| crystal | symmetry | system | lab value | theory | remark | result |
|---|---|---|---|---|---|---|
| IrCu | P-6m2 | +2.25% biaxial strain in the (0001) plane, other dimensions held | - | PBE | doubtful | average in-plane stress (tensile positive) 11.88 GPa |
| full-Heusler Co2FeAl | - | - | saturation moment per atom 1.3 μB (Heusler, polycrystal, 4.2 K, SQUID magnetometry) | PW91 | - | net magnetization 1.24 μ_B/atom |